Calculated properties

With HSE06 hybrid DFT, we obtain for Zn-on-Ga substitution near the Si3N4/polar GaN interfaces (interface 1 (Si3N4 on Ga-polar GaN(0001)), 3.5 Å into the GaN) (remark: one site in one model; shallow levels aren't counted) an equilibrium charge state with E_F = E_VBM of GaN of 0.00 e and a most stable defect charge when the Fermi energy is at the bottom of the GaN conduction band of -1 e. With HISS, we obtain for near-interface Ga vacancy in a pseudomorphic Al0.25Ga0.75N/GaN(0001) heterostructure (GaN side of interface 1, the Ga-face (0001) of GaN facing Al0.25Ga0.75N, 6.2 Å in, 4 N neighbours) (remark: one site in one model; shallow levels aren't counted; the defect moves or rebonds away from this site; a broken-symmetry spin state) an equilibrium charge state with E_F = E_VBM of GaN of 4 e and a most stable defect charge when the Fermi energy is at the bottom of the GaN conduction band of -3 e. With TASK, we obtain for a V_O–H complex near the Al2SiO5/GaN(0001) interface (0.8 Å deep in a-Al2SiO5 on Ga-face GaN (0001), interface 1) (remark: one site in one model; shallow levels aren't counted; the passivant doesn't stay bonded at the defect) an equilibrium charge state with E_F = E_VBM of GaN of 3 e and a most stable defect charge when the Fermi energy is at the bottom of the GaN conduction band of 1 e. Calculations on an O vacancy with 2 N in place of 2 O beside it near the interface of Al2O3 on GaN(0001) (0.8 Å deep in a-Al2O3 on Ga-face GaN (0001), interface 1) with HSE06 hybrid DFT (remark: one site in one model; shallow levels aren't counted; involves a charge at which two N have bonded as N2 or its anion; the defect moves or rebonds away from this site; includes a wider rearrangement of the stack) yield an equilibrium charge state with E_F = E_VBM of GaN of 4 e and a most stable defect charge when the Fermi energy is at the bottom of the GaN conduction band of 0.00 e. Calculations on interstitial H near the interface of HfO2 on GaN(0001) (1.1 Å into the amorphous HfO2 from interface 1, the Ga face, (0001), of GaN against HfO2, bonded to 1 O at charge +1, bonded to 1 Ga + 1 Hf at charge -1) with TASK (remark: one site in one model; shallow levels aren't counted; its depth differs with its charge) yield an equilibrium charge state with E_F = E_VBM of GaN of 1 e and a most stable defect charge when the Fermi energy is at the bottom of the GaN conduction band of -1 e. Calculations on a Ga vacancy near the interface of pseudomorphic Al0.5Ga0.5N on GaN(0001) (6.2 Å into the GaN from interface 1, the Ga face, (0001), of GaN against Al0.5Ga0.5N, at a site bonded to 4 N) with HISS (remark: one site in one model; shallow levels aren't counted; the defect moves or rebonds away from this site; a broken-symmetry spin state) yield an equilibrium charge state with E_F = E_VBM of GaN of 4 e and a most stable defect charge when the Fermi energy is at the bottom of the GaN conduction band of -3 e. With HISS, we obtain for V_Ga near the interface of SiO2 on the polar faces of GaN (interface 2: N-polar GaN(000-1) against SiO2, site 1.2 Å into GaN with 4 N neighbours) (remark: one site in one model; shallow levels aren't counted; the defect moves or rebonds away from this site; includes a wider rearrangement of the stack) an equilibrium charge state with E_F = E_VBM of GaN of 3 e and a most stable defect charge when the Fermi energy is at the bottom of the GaN conduction band of -3 e.